{"compound": "substrate-free HfO2 film with a thickness of 2 cation layers, cut parallel to the (100) plane of the polar Pca21 crystal", "system": "polar axis c, bare", "method": "r²SCAN+rVV10", "remark": "not checked against measurements; the film left that phase as it relaxed, and what it became depends on the search", "surface excess energy per unit area relative to the parent crystal, averaged over both sides [J m⁻²]": 1.733, "relative energy ΔE referenced to monoclinic P21/c bulk [meV per cation]": 1411.3, "absolute value of the vacuum-level discontinuity across the film [eV]": 0.00}
{"compound": "a free-standing (011) film of 7 cation layers cut from polar orthorhombic (Pca21) Hf0.5Zr0.5O2", "system": "polar axis c, Hf and Zr in alternate planes, bare", "method": "r²SCAN on r²SCAN+rVV10 geometries", "remark": "not checked against measurements; includes the effect of the field from its faces' net charge; it may have no barrier to the lower form; only metastable", "surface excess energy per unit area relative to the parent crystal, averaged over both sides [J m⁻²]": 1.788, "relative energy ΔE referenced to monoclinic P21/c bulk [meV per cation]": 652.2}
{"compound": "substrate-free ZrO2 film with a thickness of 6 cation layers, cut parallel to the (001) plane of the polar Pca21 crystal", "system": "polar axis c, with 3 H2O taken up on each face per 27 Å² cell, faces named by its polarization as cut", "method": "LDA on r²SCAN+rVV10 geometries", "remark": "not checked against measurements; the film left that phase as it relaxed, and what it became depends on the search", "slab energy in excess of the bulk crystal and free H2O at 0 K, divided by the total area of both surfaces [J m⁻²]": -1.115, "ΔE vs. bulk m-phase (P21/c) and free H2O at 0 K [meV per cation]": -269.6}